Within rSCAN, V_Lu× in rhombohedral LuKO2 in #166 (28-atom host supercell) is found to have a total spin moment per cell of 3 μ_B and a largest on-site spin moment of 0.293 μ_B.

Within PBEsol+SOC, Au substituting for Nb in LiNbO2 in P63/mmc (1 in 8) is found to have a total spin moment per cell of 1.985 μ_B, a largest on-site spin moment of 0.301 μ_B and a magnitude of the largest atomic orbital magnetic moment of 0.026 μ_B.

Within r2SCAN+D3(BJ)-ATM, Se_Sb× (site 3 of 4) in a sheet of Bi2Sb4SeTe8 (30-atom host supercell) (remark: doubtful) is found to have a total spin moment per cell of 0.333 μ_B and a largest on-site spin moment of 0.072 μ_B.

Hf_Sc (site 2 of 2) in rhombohedral ZrPbSc2O6 in #146 (1 out of 8) was studied in optPBE-vdW (remark: doubtful), where its total spin moment per cell equals 0.445 μ_B and its largest on-site spin moment equals 0.036 μ_B.